Computed values

O vacancy near the interface of a SiO$_2$ layer on the polar faces of Al$_{0.25}$Ga$_{0.75}$N, 2.7 Å deep in a-SiO$_2$ on N-face Al$_{0.25}$Ga$_{0.75}$N (000-1), interface 2, 2 Si neighbours by HSE06 (remark: one site in one model; a metastable level; not converged with the cell's size; this method missed its lab check; includes rebonding) -> vertical level above valence band of Al0.25Ga0.75N (charge 0 to +1) 0.53 eV, relaxation energy after the vertical transition (charge 0 to +1) 2.05 eV, mass-weighted displacement ΔQ between the charge states (+1/0) 8.0 amu^½ Å